Computed values

When CoIr2PdSi2Ge2 (Pm) (1 + 1 superlattice) is calculated with r2SCAN meta-GGA, the mean distance from Ge to its 6 nearest neighbours is 2.491 Å and the mean distance from Si to its 6 nearest neighbours is 2.473 Å. When NiPtPdTa (P4/nmm) (1/1 superlattice) is calculated with r2SCAN+rVV10, the volume is 14.3 Å³ per atom. We ran mBEEF on CdTiAlGa (Pmmm) (1 + 1 superlattice) and found that its density of states within about 0.4 eV of the Fermi level is 0.364 states/eV per atom. We ran MACE-MPA-0 (machine-learned potential) on NiPdAl (P4/nbm) (2 + 2 superlattice) and found that its formation energy is -0.43 eV per atom. When Ca4SrBaSeTe5 (C2/m) (2/2 superlattice) is calculated with r2SCAN meta-GGA (remark: doubtful), the electron effective mass is 0.38 electron masses. When PtFe2Ta (P4/mmm) is calculated with WC, the density of states within about 0.4 eV of the Fermi level is 0.891 states/eV per atom, the spin polarisation near the Fermi level is -45.34 % and the largest spin moment on one atom is 1.571 μB. We ran PET-OMAD-S+D3(BJ) (machine-learned potential) on InBiTeSe (R3m) (1 + 1 superlattice) and found that its formation energy is -0.30 eV per atom. When rock salt NbC (Fm-3m) is calculated with HISS, the density of states within about 0.4 eV of the Fermi level is 0.276 states/eV per atom.